DFT results

Calculations on the intermediate in the aqueous cleavage of the Si-H bond of SiH2(SiH3)-H (a cluster model of silicon) by water (helped by NH3) (3 further explicit waters, etchant at 1 mol/L, associative path; at this point: adduct) with ωB97M-V/SMD//B3LYP-D4 yield a Si-H Wiberg bond order (bond to the leaving group) of 0.91, an intrinsic atomic orbital charge on the central Si of 0.53 e, an intrinsic atomic orbital charge on the leaving H of -0.19 e and a Si-O Wiberg bond order (new bond) of 0.33.
With ωB97M-V/SMD//B3LYP-D4, we obtain for the second transition state in the aqueous oxidation of the Si-H bond of SiH-H on an edge of a ten-atom cage cut from silicon and capped with H, as on a (100) face (a cluster model of silicon) by H2O2 with NH3 (3 further explicit waters, etchant at 1 mol/L, its parts already together, multistep oxidation; at this point: H-O forms, Si-H breaks, O-O breaks and H transfer) (remark: probably too high, as this functional overestimates saddles with a long O-O bond) a Si-H Wiberg bond order (bond to the leaving group) of 0.56, an intrinsic atomic orbital charge on the central Si of 0.58 e and an intrinsic atomic orbital charge on the leaving H of -0.12 e.
With ωB97M-V/SMD//B3LYP-D4, we obtain for the second transition state in the aqueous cleavage of the Si-H bond of SiH2(OH)-H by OH⁻ (3 further explicit waters, etchant at 1 mol/L, associative path; at this point: Si-H breaks) a Si-H Wiberg bond order (bond to the leaving group) of 0.23, an intrinsic atomic orbital charge on the central Si of 1.28 e and an intrinsic atomic orbital charge on the leaving H of -0.49 e.
With ωB97M-V/SMD//B3LYP-D4, we obtain for the third intermediate in the aqueous cleavage of the Si-H bond of SiH2(NH2)-H (a cluster model of hydrogen-rich nitride or polysilazane) by F⁻ (3 further explicit waters, etchant at 1 mol/L, associative path; at this point: adduct) a Si-H Wiberg bond order (bond to the leaving group) of 0.78, an intrinsic atomic orbital charge on the central Si of 1.06 e and an intrinsic atomic orbital charge on the leaving H of -0.32 e.